First-principles data

We ran r2SCAN+rVV10 on a single Ni adatom on two layers of pseudomorphic Ni on Ru(0001) (remark: this method missed its lab check on metal adatoms; it's partly embedded in the top layer; the added element's arrangement is assumed) and found that its adatom adsorption energy, E_ads = E(slab+atom) − E(slab) − E(atom) is -4.119 eV.
When hydroxylated α-Al2O3(1-102), with 4.1 terminal OH and 4.1 bridging OH per nm², after replacing 8.2 OH per nm² by Br (1.22 nm² slab cell) is calculated with r2SCAN+rVV10 (remark: a rebuilt layer, which a real surface needn't reach; from a provisional projection; the starting surface has a lower form), the pre-modification mean ICOHP of the back bonds to O that survive, at surface Al that becomes bonded to 1 added Br is -4.65 eV and the mean ICOHP per intact Al–O back bond in the modified surface, surface Al carrying 1 added Br is -4.82 eV.
We ran PBE0-D3(BJ)/SMD//B3LYP-D4 on the hydrolysis of a silicon nitride cage cluster (Si4(NH)6, SiF-NH at the reacting corner, H at the others) at that corner's Si–N bond in water with assistance from H3PO4 (3 added explicit waters, c(etchant) = 1 mol/L, along the associative path) (remark: this method missed its lab check) and found that its Gibbs free energy of the second intermediate (adduct) relative to the separated reactants at 25 °C is -28.2 kJ/mol.
We ran HSE06 hybrid DFT on an O vacancy with added N near the interface of amorphous SiO2 on amorphous InGaZnO4 (6.3 Å into the amorphous InGaZnO4 from interface 2) (remark: one site in one model) and found that its net spin polarization N↑ − N↓ in charge state +1 is 0.00 μB, its length of the shortest bond formed by the N atom, with O, charge state +1 is 1.495 Å and its intrinsic atomic orbital charge, N atom, q = +1 is -0.77 e.